With r2SCAN+rVV10, we obtain for a FeF2(110)/MnF2(110) junction a work of separation (WoS) of 1.47 J/m², a shortest interatomic distance across the interface of 1.98 angstrom and an interfacial dipole of -0.415 eV.
Calculations on a MgO(100)/MgF2(100) junction with r2SCAN+rVV10 yield a work of separation (WoS) of 1.04 J/m², a shortest interatomic distance across the interface of 1.96 angstrom and an interfacial dipole of -0.682 eV.
Calculations on a ZnSe(110)/cubic GaN(110) junction with r2SCAN+rVV10 yield a work of separation (WoS) of 0.762 J/m², a shortest interatomic distance across the interface of 1.98 angstrom and an interfacial dipole of 0.775 eV.
Calculations on a RbF(100)/Cu2CdGeSe4(001) junction with r2SCAN+rVV10 yield a work of separation (WoS) of 0.369 J/m², a shortest interatomic distance across the interface of 2.11 angstrom and an interfacial dipole of -1.89 eV.
With r2SCAN+rVV10, we obtain for a SrTiO3(110)/CuScO2(11-22) junction, coincidence cell 3 a work of separation (WoS) of 1.69 J/m², a shortest interatomic distance across the interface of 1.85 angstrom and an interfacial dipole of 0.437 eV.
Calculations on W(110) on BeO(11−20) (wurtzite structure) with r2SCAN+rVV10 (remark: this method failed a lab check: a work of adhesion's change between two substrates) yield an interfacial cleavage energy of 1.23 J/m², a work of adhesion W_ad (at most 2γ_metal) of 1.23 J/m² and a wetting angle of 133 °.
Calculations on a SrTiO3(110)/SrCN2(01-12) junction with r2SCAN+rVV10 yield a work of separation (WoS) of 1.31 J/m², a shortest interatomic distance across the interface of 2.21 angstrom and an interfacial dipole of 1.48 eV.
Calculations on a Sr3SnO(100)/PrHg(100) junction with r2SCAN+rVV10 yield a work of separation (WoS) of 1.50 J/m², a shortest interatomic distance across the interface of 3.32 angstrom and a contact potential difference Φ(Sr3SnO) − Φ(PrHg) of 0.242 eV.
Calculations on a BaMoO3(100)/Ni3P(100) junction, coincidence cell 2 with r2SCAN+rVV10 yield a work of separation (WoS) of 2.04 J/m², a shortest interatomic distance across the interface of 1.87 angstrom and a contact potential difference Φ(BaMoO3) − Φ(Ni3P) of -1.74 eV.
Calculations on P63/mmc Zr(10-10) on Pnma NiSi(011) with r2SCAN+rVV10 yield a work of separation (WoS) of 5.09 J/m², a shortest interatomic distance across the interface of 2.67 angstrom and a contact potential difference Φ(Zr) − Φ(NiSi) of -0.960 eV.
Calculations on a hexagonal Co(0001)/TiGe2(001) junction with r2SCAN+rVV10 yield a work of separation (WoS) of 3.91 J/m², a shortest interatomic distance across the interface of 2.33 angstrom and a contact potential difference Φ(Co) − Φ(TiGe2) of 1.11 eV.
Calculations on a ZnO(11-20)/Sb2S3(100) junction with r2SCAN+rVV10 yield a work of separation (WoS) of 0.490 J/m², a shortest interatomic distance across the interface of 2.34 angstrom and an interfacial dipole of 0.00400 eV.
With r2SCAN+rVV10, we obtain for P63/mmc MoTe2(0001) on P42/nmc ZrO2(101) a work of separation (WoS) of 0.514 J/m², a shortest interatomic distance across the interface of 3.26 angstrom and an interfacial dipole of -0.504 eV.
With r2SCAN+rVV10, we obtain for a SrF2(110)/Ba2CaWO6(112) junction a work of separation (WoS) of 1.20 J/m², a shortest interatomic distance across the interface of 2.30 angstrom and an interfacial dipole of -0.226 eV.
Calculations on a BaZrO3(110)/LaYO3(001) junction, coincidence cell 2 with r2SCAN+rVV10 yield a work of separation (WoS) of 2.80 J/m² and a shortest interatomic distance across the interface of 2.10 angstrom.
With r2SCAN+rVV10, we obtain for a cubic GeTe(110)/ZrSiO4(100) junction a work of separation (WoS) of 0.697 J/m², a shortest interatomic distance across the interface of 2.03 angstrom and an interfacial dipole of 0.133 eV.